Simulation summary

With PBE, we obtain for Ti₃NiSi₄ (space group Pm) a formation energy of -0.55 eV/atom.
With PET-MAD-S 1.6 (machine-learned potential), we obtain for Ta₂NbWAl₁₂ (space group Pmmm) a formation energy of -0.36 eV/atom.
With PBEsol+D3, we obtain for Sr6GaN5 (space group P63/mcm) (remark: doubtful: it includes the strain energy of another functional's geometry) a formation energy of -1.02 eV/atom.
With r2SCAN, we obtain for CdTiSi₂O₇ (space group C2) (remark: doubtful: it includes the strain energy of another functional's geometry) a formation energy of -2.81 eV/atom.
Calculations on Cs3ZnBr5 (space group I4/mcm) with r2SCAN yield a formation energy of -1.87 eV/atom.
With LDA, we obtain for CuPF4 (space group R-3m) a formation energy of -1.50 eV/atom.
Calculations on RbAgBr2 (space group P-3m1) with PBE yield a formation energy of -1.05 eV/atom.
Calculations on ZrSe₂ (zirconium diselenide) (space group P6₃/mmc) with r²SCAN+D3(BJ) yield a formation energy of -1.41 eV/atom.
With rev-vdW-DF2, we obtain for ordered Sn₀.₂₅Ge₀.₇₅Se₀.₇₅Te₀.₂₅ (space group Pm) a formation energy of -0.25 eV/atom.
With PET-OMat-S (machine-learned potential), we obtain for MgY₂NiAg (space group Cmmm) a formation energy of -0.37 eV/atom.
Calculations on TiAsCl (space group P3m1) with PBE+D3(BJ) yield a formation energy of -0.91 eV/atom.
With PBEsol, we obtain for Mg₃WS₆ (space group Fm3̄m) a formation energy of -0.35 eV/atom.
With PBE, we obtain for SnPbSeTe (space group P4/mmm) a formation energy of -0.40 eV/atom.
With r2SCAN, we obtain for Cu2GaN2I (space group I-4m2) (remark: doubtful: it includes the strain energy of another functional's geometry) a formation energy of 0.30 eV/atom.
Calculations on CoAg₂Cu (space group P6̄m2) with PBEsol yield a formation energy of 0.31 eV/atom.
Calculations on CaFe2Mn2O8 (space group C2/m) with PBE+U yield a formation energy of -1.97 eV/atom.